| Crystal | Case | Theory | Shortest Ge-Rh distance from the solute [Å] | Bader charge of the Ge solute [e] | Voronoi volume of the Ge solute [Å³] |
|---|---|---|---|---|---|
| Ge located at the Σ5 (001) twist grain boundary of fcc Rh | energetically preferred site, 0.72 nm² of boundary area per solute atom | r2SCAN | 2.41 | 0.46 | 14.2 |